compound & space group & theory & result & experiment \\
\hline
strontium manganite (SrMnO$_{3}$) & R$\bar{3}$m & r2SCAN+U & density 5.33 g/cm³; energy above competing phases 16 meV/atom & - \\
CaMnNH & R$\bar{3}$m & r2SCAN+rVV10 & density 3.66 g/cm³; energy above competing phases 70 meV/atom; cohesive energy 3.92 eV/atom & - \\
cubic CsHgCl3 & Pm-3m & r2SCAN & formation energy -1.43 eV/atom & - \\
titanium(III) oxyfluoride (TiOF) & Pmn2$_{1}$ & r2SCAN & largest atomic moment 0.67 μB; magnetisation 0.34 T; lead of parallel spins over the best other order 1 meV per magnetic atom & - \\
TiMoC2 & R-3m & PBE & volume 10.2 Å³/atom & - \\
CsW$_{2}$Cl$_{7}$ & I4/mmm & r2SCAN+U+rVV10 & calculated band gap 1.85 eV & - \\
Pb$_{3}$O$_{2}$Te & P2$_{1}$/m & PBE & net magnetic moment 0.00 μB/atom & - \\
Ca$_{5}$Mn$_{2}$AgBi$_{5}$ & C2 & r2SCAN+rVV10 & formation energy -0.70 eV/atom & - \\
scandium vanadate (ScVO$_{4}$) & Cmcm & r2SCAN+U & density 3.40 g/cm³; energy above competing phases 12 meV/atom & ScVO4 (I41/amd): density = 3.6 g/cm³ \\
Mo$_{3}$RbS$_{3}$ & P6$_{3}$/m & r2SCAN & formation energy -0.96 eV/atom & - \\
Cs$_{2}$NaVF$_{6}$ & R$\bar{3}$m & r2SCAN+U & shear modulus 18 GPa; Young's modulus 48 GPa & - \\
Ca$_{4}$SiSBr$_{2}$ & Imma & HSE06 & calculated band gap 0.51 eV & - \\
NaCuS & Pnma & r2SCAN & density 2.95 g/cm³; energy above competing phases 12 meV/atom; cohesive energy 3.44 eV/atom & - \\
ScU$_{2}$B$_{3}$N$_{3}$ & Cmcm & r2SCAN & largest atomic moment 1.39 μB; magnetisation 0.00 T; size of the spin polarisation at Fermi level 0.0 %; lead of parallel spins over the best other order -8.2 meV per magnetic atom & - \\
cubic double perovskite barium zinc tungstate & - & r2SCAN & formation energy -2.71 eV/atom & - \\
W$_{9}$H$_{11}$ & R$\bar{3}$m & r2SCAN & net magnetic moment 0.00 μB/atom & - \\